Sr4Zr3O10 (I4/mmm) | r²SCAN shifted to the HSE06 gap | ordinary refractive index at 589 nm: 1.97 | refractive index n in the crystallographic c direction at λ = 589 nm: 1.99
Fe2V3O8 (Cmc21) | r²SCAN+U shifted to the HSE06 gap | n (E ∥ a, λ = 589 nm): 2.67 | real part of the refractive index for E ∥ b at 589 nm: 3.28 | refractive index n in the crystallographic c direction at λ = 589 nm: 2.46
darapskite (Na3(NO3)(SO4)·H2O) | r²SCAN+rVV10 shifted to the HSE06 gap | real part of the refractive index for E ∥ b at 589 nm: 1.43 | refractive index n for 589 nm light polarised at 28° to the c axis: 1.55 | n(589 nm) at 15° from the a axis: 1.55 [observed: refractive index = 1.481 (darapskite, at 589 nm, single listed index)]
PbCdMnCl6 (P-31c, #163) | r²SCAN+U+rVV10 shifted to the HSE06 gap | ordinary refractive index at 589 nm: 1.98 | refractive index n in the crystallographic c direction at λ = 589 nm: 1.97
Ba3Fe2Ge4O14 (C2, #5) | r²SCAN+U shifted to the HSE06 gap | refractive index at 589 nm nearly parallel to a*: 1.85 | real part of the refractive index for E ∥ b at 589 nm: 1.86 | refractive index n for 589 nm light polarised at 7° to the c axis: 1.94
Tl2(OH)Cl (P2_1/m, #11) | r²SCAN+rVV10 shifted to the HSE06 gap | refractive index at 589 nm nearly parallel to a*: 2.34 | refractive index n for 589 nm light polarised at 9° to the c axis: 2.46 | real part of the refractive index for E ∥ b at 589 nm: 2.49
CdGeO3 ilmenite (R-3, #148) | r²SCAN shifted to the HSE06 gap | ordinary refractive index at 589 nm: 2.00 | refractive index n in the crystallographic c direction at λ = 589 nm: 2.02
BaIr4In2Sn4 (I-42m, #121) | r²SCAN shifted to the HSE06 gap | ordinary refractive index at 589 nm: 4.80 | refractive index n in the crystallographic c direction at λ = 589 nm: 5.11
Tl3Sr2BiO8 (R3m, #160) | r²SCAN shifted to the HSE06 gap | ordinary refractive index at 589 nm: 2.38 | refractive index n in the crystallographic c direction at λ = 589 nm: 2.41
Tl3Pm2ErTe6 (C2/m, #12) | r²SCAN+rVV10 shifted to the HSE06 gap | real part of the refractive index for E ∥ b at 589 nm: 3.56 | n(589 nm) at 4° from the a axis: 3.56 | refractive index at 589 nm for light polarized nearly perpendicular to the ab plane: 3.59
CuCrHfS4 (P2/m) | r²SCAN shifted to the HSE06 gap | n(589 nm) at 45° from the a axis: 3.18 | refractive index n for 589 nm light polarised at 43° to the c axis: 3.83 | real part of the refractive index for E ∥ b at 589 nm: 4.37
LiSrLaO3 (Pnma) | r²SCAN shifted to the HSE06 gap | n (E ∥ a, λ = 589 nm): 1.96 | real part of the refractive index for E ∥ b at 589 nm: 1.99 | refractive index n in the crystallographic c direction at λ = 589 nm: 1.98
TlMnBrCl2 (P4/mmm, #123) | r²SCAN+U+rVV10 shifted to the HSE06 gap | ordinary refractive index at 589 nm: 2.09 | refractive index n in the crystallographic c direction at λ = 589 nm: 2.06
Ca2BiTaO6 (P2_1/m, #11) | r²SCAN shifted to the HSE06 gap | real part of the refractive index for E ∥ b at 589 nm: 2.23 | n(589 nm) at 27° from the a axis: 2.33 | refractive index n for 589 nm light polarised at 28° to the c axis: 2.37
KTl2PaS4 (P2/m, #10) | r²SCAN+rVV10 shifted to the HSE06 gap | refractive index at 589 nm nearly parallel to a*: 2.56 | real part of the refractive index for E ∥ b at 589 nm: 2.74 | refractive index n for 589 nm light polarised at 9° to the c axis: 3.01
C14H16N8O4Pt (P-1, #2) | r²SCAN+rVV10 shifted to the HSE06 gap | principal refractive index at 589 nm (53° from b): 1.78 | principal refractive index at 589 nm (37° from b): 1.84 | refractive index n for 589 nm light polarised at 8° to the c axis: 2.08